DFT results

* decomposition step of surface-bound cyclic CCCHCH(O)CHCH to cyclic CCCCHCH(O)CH plus adsorbed H on Mo(110): rev-vdW-DF2 C-H distance in the transition state (breaking bond) 1.46 Å, magnitude of the transition state's imaginary frequency (rigid slab) 1034 cm-1, net Bader charge on the adsorbate in the transition state -2.52 e, zero-point correction to the forward barrier -0.21 eV
* step in which adsorbed CHCHC and adsorbed O react to give adsorbed CCHC and adsorbed OH on Ru(0001): rev-vdW-DF2 C-H distance in the transition state (breaking bond) 1.53 Å, H-O distance in the transition state (forming bond) 1.27 Å, magnitude of the transition state's imaginary frequency (rigid slab) 1680 cm-1, net Bader charge on the adsorbate in the transition state -1.56 e, zero-point correction to the forward barrier -0.17 eV
* CHCHCHCHCHCH(ads) → CHCHCHCHCHC(ads) + H(ads) on the Rh(111) surface: rev-vdW-DF2 C-H distance in the transition state (breaking bond) 1.58 Å, magnitude of the transition state's imaginary frequency (rigid slab) 787 cm-1, net Bader charge on the adsorbate in the transition state -0.53 e, zero-point correction to the forward barrier -0.16 eV
* the reaction HN(CH3)2* → CH3NHCH2* + H* on Ir(111): rev-vdW-DF2 C-H distance in the transition state (breaking bond) 1.42 Å, magnitude of the transition state's imaginary frequency (rigid slab) 786 cm-1, net Bader charge on the adsorbate in the transition state 0.22 e, zero-point correction to the forward barrier -0.15 eV